compound & space group & case & method & remark & isotropic ⁷⁵As hyperfine coupling a [MHz] & axial ⁷⁵As hyperfine coupling b (A∥ = a + 2b) [MHz] \\
\hline
zinc-blende GaAs & F-43m & vacancy of Ga, charge 0, spin 3/2, about C3v symmetry, nucleus: As with 4 Ga at 2.45 to 2.47 Å, 7.96 Å from the atom with the most spin, mean of 3 alike & PBEsol on HSE06 geometries & not a gapped ground state in this method; the isotropic part lacks core polarization; in a test radical the isotropic part was over 25% off the all-electron value & 7.42 & 4.51 \\
alpha-quartz silicon(IV) oxide & P3221, No. 154 & As–B complex (As(Si)–B(Si)), charge -1, spin 1/2, about C1 symmetry, nucleus: As with 4 O at 1.75 to 1.89 Å, part of the defect and with the most spin & PBEsol on HSE06 geometries & this charge is never the stable one; the isotropic part lacks core polarization; in a test radical the isotropic part was over 25% off the all-electron value & 3497 & 62.6 \\
4H-SiC & P63mc & As on Si's site next to N on C's site, 4H polytype, charge +1, spin 1/2, on the hexagonal site of C and the quasi-cubic site of Si, about Cs symmetry, nucleus: As with 3 C at 1.92 Å, part of the defect and with the most spin & DD-PBE0 on HSE06 geometries & the isotropic part lacks core polarization & 1838 & 148 \\